formula & space group & system & method & result \\
\hline
TiTaCSi & R3m, rhombohedral & - & SCAN & density of states within about 0.2 eV of the Fermi level 0.553 states/eV per atom; mean Fermi velocity 4.628 10⁵ m/s \\
GeSiN$_{2}$O & P2$_{1}$, monoclinic & biaxially strained by -1.5% in the (100) plane & PBEsol & mean electron effective mass 0.52 electron masses \\
BaSrZr2O6 & Cmcm & +1.6% biaxial strain in the (001) plane & PBE & calculated smallest direct gap 3.387 eV \\
ZrTi$_{3}$N$_{4}$ & Cmmm, orthorhombic & - & LAK & calculated band gap 0.0 eV \\